Computed values

GW (G0W0@r2SCAN) predicts that BiAgNa2 (space group #63) has a calculated lowest direct band-gap energy E_dir of 0.958 eV.

r2SCAN+rVV10 gives Ge2Zn3O5 (space group #8) a calculated lowest direct band-gap energy E_dir of 2.537 eV.

v2-sregTM gives Bi2Ba3 (space group #164) a calculated lowest direct band-gap energy E_dir of 0.588 eV.

evGW0@r2SCAN predicts that CuLa2LiO2S2 (space group #115) (biaxially strained by -1.6% in the (100) plane) has a calculated lowest direct band-gap energy E_dir of 3.685 eV.